Computed values

- bond-breaking attack of water aided by F⁻ on the Si–Si bond of the Si model cluster Si(SiH$_3$)$_2$(OH)-SiH$_3$ in aqueous solution, 3 additional explicit water molecules, 1 M etchant, direct pathway without adduct formation: PBE0-D3(BJ)/SMD//B3LYP-D4 (remark: this method missed its lab check; the change with temperature is unreliable) log10 of the Eyring rate per bond in s⁻¹ (80 °C, 1 mol/L of etchant) -1.7
- reaction of HF$_2$⁻(aq) with the low-k SiOCH model cluster Si(CH$_3$)(OH)$_2$-OH that cleaves the Si–O bond, with 3 extra explicit water molecules and 1 M etchant, via an associative route: ωB97M-V/C-PCM//B3LYP-D4 (remark: this method missed its lab check; the change with temperature is unreliable) log10 of the Eyring rate per bond in s⁻¹ (80 °C, 1 mol/L of etchant) 1.3